Computed values

Ta_4 cluster supported on bare rutile TiO$_{2}$(110), lowest-energy structure lying parallel to the surface
functional: r2SCAN+rVV10
remark: depends on the slab's thickness
shortest intracluster Ta–Ta distance: 2.71 Å
nearest-neighbour distance to surface O: 2.01 Å
net atomic charge summed over the cluster, Bader method: 3.70 e
μ$_{spin}$(cluster), Hirshfeld: 1.6 μ_B
cluster/support interaction energy with the isolated cluster kept at its adsorbed geometry (positive for attraction): 16.28 eV